Simulation summary

[HSE] BaSrHfZrO6 (Pmmm): computed band gap = 4.90 eV
[GW (G0W0 from PBEsol)] O3-NaCoO2 (#166): computed band gap = 1.72 eV
[r²SCAN] fluorite-type CoSi2, -3% uniaxial strain along [111]: density of states within about 0.2 eV of the Fermi level = 0.321 states/eV per atom, mean Fermi velocity = 7.763 10⁵ m/s, uniaxial stress, positive in tension = -8.495 GPa
[GGA-PBEsol] ordered In0.5Ga0.5S, sheet, -1.5% uniaxial strain in its plane, at right angles to a shortest lattice vector: energy relative to the unstrained cell = 1.460 meV/atom, uniaxial stress, positive in tension = -0.973 N/m
[PBE+D4] AuBiCl4 (C2/m): volume = 28.8 Å³ per atom
[PBE+D3(BJ)] trigonal Mo4SSe3Te4 (#156), +1.6% biaxial strain in the (0001) plane, other dimensions held: energy relative to the unstrained cell = 5.989 meV/atom, mean in-plane stress, positive in tension = 2.954 GPa
[GGA-PBEsol] L11 PtAg (R-3m): computed band gap = 0.00 eV
[GGA-PBEsol] monoclinic ordered Sc0.5In0.5N (#12): shortest distance from Sc to its first shell of neighbours = 2.224 Å, longest distance from Sc to its first shell of neighbours = 2.296 Å
[GGA-PBEsol] rutile SnO2, -1% uniaxial strain along [001]: lowest optical phonon at the zone centre (negative if imaginary) = 100.2 cm⁻¹
[GGA-PBE] MoReS4, sheet: density of states within about 0.2 eV of the Fermi level = 0.484 states/eV per atom
[GGA-PBE] MnCoPtPd (Pmmm): formation energy = -0.13 eV per atom
[PET-MAD-S 1.6 (machine-learned potential)] γ-MoC, at 10 GPa: enthalpy relative to the NiAs type structure = -224.5 meV/atom
[PBE0@PBE] GeSb2SeTe3, sheet, +3.6% uniaxial strain in its plane, at right angles to a shortest lattice vector (remark: doubtful): ionization potential = 6.29 eV
[r²SCAN] cubic TiCo (#221) (remark: not the ground state): volume = 13.3 Å³ per atom
[GGA-PBE] rhombohedral Cs2O (#166), +3% uniaxial strain along [1-100] (remark: doubtful): mean electronic relative permittivity = 4.560, long-wavelength refractive index (mean over directions) = 2.135
[revTPSS] TiIrAl (P3m1): computed band gap = 0.00 eV